Calculated properties

DFT (r2SCAN) run on Sr3In8 (space group No. 71) finished: reflectivity at 450 nm = 55 %, reflectivity at 550 nm = 55 %, reflectivity at 633 nm = 57 %, reflectivity at 650 nm = 58 %
DFT (r2SCAN) run on Sc3Mg3Pt2 (space group No. 189) finished: reflectivity at 450 nm = 55 %, reflectivity at 550 nm = 61 %, reflectivity at 633 nm = 65 %, reflectivity at 650 nm = 66 %